DFT results

With DFT-HSE06, we obtain for near-interface N_Si–H complex in SiO2/Si(001) model 3 (0.8 Å from interface 1 on the amorphous SiO2 side) (remark: one site in one model; shallow levels aren't counted) a Fermi-level-independent charge state within the band gap of Si of 0.00 e.
With DFT-HSE06, we obtain for a Si dangling bond (backed by two N and one O) with an added SH near the Si2N2O/Si(001) interface (3.4 Å from interface 2 on the amorphous Si2N2O side) (remark: one site in one model; shallow levels aren't counted; a lower structure may be missing; its depth differs with its charge) a Fermi-level-independent charge state within the band gap of Si of 0.00 e.
Calculations on a regular Hf atom (as a self-trapping site) near the interface of HfO2/SiO2 on Si(001) (0.7 Å into the amorphous SiO2 from interface 2, the first interface of SiO2 with HfO2, at a site bonded to 5 O) with HISS (remark: one site in one model; shallow levels aren't counted) yield a Fermi-level-independent charge state within the band gap of Si of 0.00 e.
With DFT-HSE06, we obtain for a near-interface B–H complex (B on the Si site) in Si4O5N2/Si(001) (7.7 angstroms inside the silicon from interface 1) (remark: one site in one model; shallow levels aren't counted) a Fermi-level-independent charge state within the band gap of Si of 0.00 e.